Calculated properties

Within PBE, LaYS3 (space group P3m1) (+2.4% uniaxial strain along [0001]) is found to have a volume of 25.4 Å³ per atom. Within MACE-MPA-0 (machine-learned potential), Cs3HoBr6 (space group Fm-3m) (at 1.5 GPa) is found to have a volume of 43.6 Å³ per atom. Within PBEsol, B2 CoAl (space group Pm-3m) (at 3 GPa) is found to have a volume of 11.1 Å³ per atom. Within r2SCAN, HgBe₃S₂Se₂ (space group No. 25) is found to have a volume of 18.4 Å³ per atom.